Mn2Fe2PdPt (P2/m) by r²SCAN (remark: not the ground state) → lowest optical-branch frequency at the BZ center (negative for an imaginary mode) 86.20 cm⁻¹